orthorhombic TaKB2O6 (Pmn21, #31) was studied in r2SCAN shifted to the HSE06 gap, where its refractive index at 589 nm (along a) equals 1.73, its refractive index at 589 nm (along b) equals 1.77 and its refractive index at 589 nm (along c) equals 1.74.
Within r2SCAN shifted to the HSE06 gap, triclinic Ca2Sb2O8 (P-1, #2) is found to have a refractive index at 589 nm (at 36° from b) of 1.73, a refractive index at 589 nm (at 47° from a) of 1.79 and a refractive index at 589 nm (at 33° from c) of 1.85.
Within r2SCAN+U+rVV10 shifted to the HSE06 gap, tetragonal TiK2Cl4F (P4/mmm, #123) is found to have a refractive index at 589 nm (across c) of 1.70 and a refractive index at 589 nm (along c) of 1.60.
Cu9O2(SeO3)4Cl6 (C2/m) was studied in r2SCAN shifted to the HSE06 gap, where its refractive index at 589 nm (at 24° from c) equals 1.98, its refractive index at 589 nm (along b) equals 2.03 and its refractive index at 589 nm (at 54° from a) equals 2.10.